Computed values

Within r2SCAN, a neutral Fe vacancy (next to 2 Mn and 6 Si) in MnFeSi [P3m1] (36-atom cell) (remark: not the ground state; doubtful) is found to have a total magnetic moment per cell of 10 Bohr magnetons and a highest spin moment of any atom of 2.942 Bohr magnetons.
P(O) in Sr2OBr2 [Ibam, No. 72] (site fraction 1/6) was studied in PBEsol, where its total magnetic moment per cell equals 1 Bohr magnetons.
Ge(Al) in cobalt aluminum sulfide (CoAl2S4) [I41/amd, No. 141] (site fraction 1/8) was studied in PBEsol+SOC (remark: not the ground state), where its total magnetic moment per cell equals 10.99 Bohr magnetons, its highest spin moment of any atom equals 2.154 Bohr magnetons and its largest single-atom μ_orb (magnitude) equals 0.180 Bohr magnetons.
Br(Si) (6-fold site) in iron aluminum silicide (Fe3Al2Si3) [P-1, No. 2] (site fraction 1/12) was studied in r2SCAN (remark: doubtful), where its total magnetic moment per cell equals 1 Bohr magnetons and its highest spin moment of any atom equals 1.395 Bohr magnetons.
Within HSE06, MnCuGa intermetallic [P63/mmc, No. 194] is found to have a total magnetic moment per cell of 45.45 Bohr magnetons and a highest spin moment of any atom of 3.997 Bohr magnetons.
Neutral V(Ir) in iridium aluminum fluoride (IrAlF6) [R-3, No. 148] (32-atom simulation cell) was studied in r2SCAN, where its total magnetic moment per cell equals 3 Bohr magnetons and its highest spin moment of any atom equals 0.545 Bohr magnetons.
Within r²SCAN+SOC, Ga(Mg) (site 2 of 2) in magnesium vanadium oxide (Mg3V2O8) [Cmce, No. 64] (site fraction 1/6) is found to have a total magnetic moment per cell of 1 Bohr magnetons, a highest spin moment of any atom of 0.440 Bohr magnetons and a largest single-atom μ_orb (magnitude) of 0.007 Bohr magnetons.
W(Co) in face-centered cubic Co (site fraction 1/27) was studied in r²SCAN+rVV10 (remark: doubtful), where its total magnetic moment per cell equals 45.28 Bohr magnetons.